Calculated properties

formula, case, functional, remark, result
clean Cu(110), "reaction Ru(EtCp)2 → Ru(EtCp)* + EtCp* (Ru(EtCp)2 = bis(ethylcyclopentadienyl)ruthenium), surface cell area 1.08 nm²", optB88-vdW//r²SCAN+rVV10, r2SCAN+rVV10 missed its lab check on barriers; crowded by its periodic images; the saddle covers only part of the step, activation barrier relative to the adsorbed state 1.12 eV
"bare cubic TaN(100), distorted", "reaction [C5H4N]* + HfCl4 → Cl* + [C5H4N]HfCl3* at a full inhibitor layer of pyridine (bound by pyridine → C5H4N* + ½ H2; 5.2 per nm²), 1.54 nm² cell", rev-vdW-DF2//r²SCAN+rVV10, "not checked against measurements; from a constrained structure, not a true saddle; its electronic state is in doubt; the ideal slab's distortion is peculiar to this cell; the reference layer relaxed to a lower form", activation barrier relative to the adsorbed state 4.22 eV
a-HfO2 substrate with 6.7 OH per nm² after the Ru(PhEt)(Et-chd) precursor has reacted with a surface O-H group to give bound O-Ru(PhEt)(Et-chd·H), "reaction Ru(PhEt)(Et-chd·H)* + H2 → RuH(PhEt)* + Et-chd·H2, surface cell area 1.19 nm²", r²SCAN+rVV10, not checked against measurements; a lower path may exist; one patch of a glass that a learned potential made; the precursor's own reaction is doubtful; the saddle may be that of another motion, activation barrier relative to the adsorbed state 1.07 eV; transition-state energy relative to the separated reactants 0.93 eV
hydrogen-terminated silicon (110) surface with one H atom on each topmost Si, "reaction Si-H* + RuCp2 → Si-Ru(C5H5)* + CpH (RuCp2 = bis(cyclopentadienyl)ruthenium), surface cell area 1.25 nm²", rev-vdW-DF2//r²SCAN+rVV10, r2SCAN+rVV10 missed its lab check on barriers, activation barrier relative to the adsorbed state 2.28 eV; transition-state energy relative to the separated reactants 1.87 eV